Calculations on tetragonal V4Re5 [I4/mmm] with GGA-PBEsol yield an average DOS within approximately ±0.2 eV of the Fermi level of 0.614 states/eV per atom.
With GGA-PBEsol, we obtain for monoclinic Cs2Hg2Br2I3Cl [Pm] (+1.6% uniaxial deformation along [001]) (remark: doubtful) a directionally averaged hole effective mass (harmonic mean) of 2.075 mₑ.
With LDA, we obtain for trigonal InSbTe3 [P3m1] a mean atomic volume of 30.7 Å3/atom.
Calculations on orthorhombic MgHg2Zn2S5 [C2221] with GGA-PBEsol yield a directionally averaged hole effective mass (harmonic mean) of 0.319 mₑ.